{"compound": "4H-SiC", "system": "defect pair of B substituting for Si and interstitial O, 4H polytype, charge -1, on the Si site with 4 C at 1.89 to 1.90 Å, atom: C with 1 O at 1.42 Å and 3 Si at 1.85 to 1.86 Å, 1.4 Å from the defect", "method": "r2SCAN ΔSCF", "remark": "such values missed their lab check", "C 1s XPS chemical shift vs. the equivalent site in the defect-free crystal [eV]": 0.55, "C 1s BE shift referenced to the mean over C sites in the pristine host [eV]": 0.58, "C 1s BE shift due to initial-state effects, relative to the same lattice site in the pristine bulk [eV]": 0.38, "screening contribution to the C 1s binding-energy shift with respect to the corresponding site in the pristine crystal [eV]": 0.17}